DFT results

When Ge2Se8SiSn (P-4) is calculated with PET-OMat-S (machine-learned potential), the elastic constant C44 is 13.92 GPa, the Hill-averaged Poisson ratio is 0.225, the speed of sound (longitudinal, polycrystalline) is 2.489 km/s, the aggregate shear-wave velocity VS is 1.483 km/s and the ΘD (elastic) is 156.3 K.
We ran DFT (PBEsol) on AsGa3P2 (P3m1) (-2.25% biaxial strain in the (0001) plane) and found that its ε⊥ (normal to the (0001) plane) is 1.069 %.